Calculated properties

r2SCAN meta-GGA predicts that an O atom (bonded to 1 In, 1 Ga and 1 Zn; 2.41 Å from the defect) at an O vacancy (charge +2; the missing O was bonded to 1 In, 1 Ga and 1 Zn; nearest metals In at 2.6 Å, Zn at 2.7 Å, Zn at 2.8 Å, Ga at 2.9 Å and In at 3.1 Å) in a-InGaZnO4 (cooling rate 270 K/ps) (remark: such values missed their lab check; a learned potential made the glass; includes a lasting rearrangement of the glass) has a NQCC C_Q for ¹⁷O of 5.18 MHz and an EFG asymmetry parameter η of 0.50.